We ran GGA-PBEsol on Ag₂AlRu₆Nb₃ in Immm, orthorhombic and found that its bulk modulus is 240 GPa. We ran r²SCAN on Pd₂ZrLi in P6₃/mmc, hexagonal and found that its bulk modulus is 120 GPa. When Ti6C5S in C2/m is calculated with SevenNet-0 (machine-learned potential), the bulk modulus is 238 GPa. We ran GGA-PBEsol on In₂Fe₃Si₄ in Cmcm, orthorhombic and found that its bulk modulus is 159 GPa. We ran GGA-PBEsol on Co₄W in I4/m, tetragonal and found that its bulk modulus is 265 GPa. When Co₅Ti in F-43m, cubic is calculated with PET-OMat-S (machine-learned potential), the bulk modulus is 168 GPa. When AgSr₂Sb in Fm-3m, cubic is calculated with PET-OMat-S (machine-learned potential), the bulk modulus is 32 GPa. We ran GGA-PBEsol on PtTaSi in P-62m, hexagonal and found that its bulk modulus is 242 GPa. When Ag₅Ti in Cmmm, orthorhombic is calculated with GGA-PBEsol, the bulk modulus is 120 GPa. We ran GGA-PBEsol on LaLiSe₂ in R-3m, rhombohedral and found that its bulk modulus is 40 GPa. When WNbS₂Se₂ in P-3m1, trigonal is calculated with r²SCAN+D3(BJ), the bulk modulus is 56 GPa. We ran MACE-MPA-0 (machine-learned potential) on ZnLaSi in P-6m2, hexagonal and found that its bulk modulus is 65 GPa.